DFT results

Crystal, Symmetry, Functional, Remark, E_form [eV atom⁻¹]
orthorhombic Rh2Ta, "Cmcm, #63", PET-OMat-S (machine-learned potential), -, -0.54
IrTaO4, P2/c, HSE06, doubtful: it includes the strain energy of another functional's geometry, -1.93
hexagonal MgCaPH, "P63mc, #186", PBEsol, -, -0.80
tetragonal RhU2C2, "I4/mmm, #139", MACE-MPA-0 (machine-learned potential), -, -0.36